MnCo4 [P-1] by PBEsol+DMFT → maximum long-time d-shell magnetic moment in the paramagnetic phase 2.697 μB, largest instantaneous d-shell magnetic moment 3.110 μB
BaCuAlSi2 (100) surface [I-4m2], 4.3-Å-thick slab by optB86b-vdW (remark: doubtful: it includes the strain energy of another functional's geometry) → surface energy σ 0.98 J/m^2
SC16 gallium arsenide, Zn_Ga, 1/16 substitution by HSE → calculated highest occupied to lowest unoccupied eigenvalue gap 0.000 eV
antiperovskite Co3SnC [Pm-3m], Si substituting for C, 1 in 7 by GGA-PBEsol → substitutional energy 0.56 eV